First-principles data

Compound  Symmetry  Theory  Remark  E − E(Imm2 order, 36% unlike pairs) [meV atom⁻¹]
ordered WSe1.5Te0.5  C2/m  DFT-LDA  doubtful: it includes the strain energy of another functional's geometry  0.528